| compound | symmetry | case | method | remark | result |
|---|---|---|---|---|---|
| InGaZnO4 | P2/m | Al–O complex (Al_{Ga}–O_{i}), Ga and Zn ordered in rows, charge +1, C1 but nearly Cs symmetry, local vibrational mode: the 3rd highest of 3 | r2SCAN | may lie within the host's longitudinal optical band | fractional contribution to the kinetic energy of the mode from one oxygen atom located 1.81 Å from the defect aluminum 0.23; mode kinetic energy fraction on the defect Al 0.17; fractional contribution to the kinetic energy of the mode from one oxygen atom located 1.80 Å from the defect aluminum 0.12; fractional contribution to the kinetic energy of the mode from one oxygen atom located 1.82 Å from the defect aluminum 0.10; fraction of the mode's kinetic energy on a nearby O atom 0.08 |
| α-quartz SiO2 | P3221 | B on Si's site next to interstitial Li, charge 0, C1 but nearly C2 symmetry, local vibrational mode: the highest of 4, mostly of atoms other than the defect's B, in a phonon gap | r2SCAN | - | fraction of the mode's kinetic energy on a nearby Si atom (3rd largest contribution among 4 such atoms) 0.04; mode kinetic energy fraction on the 4th-largest contributor of 4 nearby Si atoms 0.03 |
| monoclinic HfO2 | P21/c | Si–Ta complex (Si_{Hf}–Ta_{Hf}), charge +1, C1 symmetry, local vibrational mode: the highest of 2, mainly a stretch of O-Si | r2SCAN | - | fractional contribution to the kinetic energy of the mode from one oxygen atom located 1.64 Å from the defect silicon 0.73; mode kinetic energy fraction on the defect Si 0.18; fractional contribution to the kinetic energy of the mode from one oxygen atom located 1.72 Å from the defect silicon 0.04 |
| C | Fd-3m | H at an interstitial site (H_{i}), charge +1, C1 but nearly C2 symmetry, local vibrational mode: the 2nd highest of 2 | r2SCAN | - | mode kinetic energy fraction on the defect H 0.71; fractional contribution to the mode kinetic energy from a C neighbour 1.14 Å away from the H of the defect 0.14; fractional contribution to the mode kinetic energy from a C neighbour 1.13 Å away from the H of the defect 0.13; angle between ⟨110⟩ and the displacement of the defect H atom 7 ° |
| α-Al2O3 | R-3c | C–O complex (C_{Al}–O_{i}), charge +1, C1 symmetry, local vibrational mode: the highest of 4, mainly a stretch of O-C | r2SCAN | - | mode kinetic energy fraction on the defect C 0.73; fractional contribution to the kinetic energy of the mode from one oxygen atom located 1.38 Å from the defect carbon 0.14; fractional contribution to the kinetic energy of the mode from one oxygen atom located 1.42 Å from the defect carbon 0.02; angle of the mode eigenvector to the crystallographic c axis at the defect's carbon atom 70 ° |
| zinc-blende Si0.5Ge0.5 | F-43m | B at an interstitial site (B_{i}), an ordered alloy, charge +1, C3v symmetry, local vibrational mode: the 3rd highest of 3 found about its light atoms, mostly of atoms other than the defect's B, 2-fold degenerate, in a phonon gap | r2SCAN | the structure may be metastable in r2SCAN; further local modes may be missing | fractional contribution to the mode kinetic energy from a Si neighbour 2.02 Å away from the B of the defect 0.41; mode kinetic energy fraction on the defect B 0.05; fraction of the mode's kinetic energy on a nearby Ge atom (larger contribution of 2 such atoms) 0.05; squared amplitude of the normalized mass-weighted eigenvector on a nearby Ge atom (smaller value of 2 such atoms) 0.05; fraction of the mode's kinetic energy on a nearby Si atom (larger contribution of 2 such atoms) 0.04; squared amplitude of the normalized mass-weighted eigenvector on a nearby Si atom (smaller value of 2 such atoms) 0.04 |
| 4H-SiC | - | Mg–Mg complex (Mg_{Si}–Mg_{Si}), 4H polytype, charge -1, C1 but nearly Cs symmetry, local vibrational mode: the highest of 3, mostly of atoms other than the defect's Mg, in a phonon gap | r2SCAN | the ground state's spin is unsure | fractional contribution to the mode kinetic energy from a C neighbour 2.06 Å away from the Mg of the defect 0.59; mode kinetic energy fraction on the defect Mg 0.05 |
| zircon-type HfSiO4 | - | H–H complex (H_{i}–H_{i}), charge -2, C2 symmetry, local vibrational mode: the 2nd highest of 4, shared by the defect's H and H | r2SCAN | - | fraction of the mode's kinetic energy on the other of the two defect H atoms 0.49; mode kinetic energy fraction on one of the two defect H atoms 0.48; polar angle θ of the displacement relative to c (other H of the two in the defect) 66 ° |